Simulation summary

Formula & Space group & Theory & ⟨μ_spin(Mn)⟩ including induced moments [μB] \\
\hline
K₃Mn₂O₈ & No. 166 & r2SCAN & 0.50 \\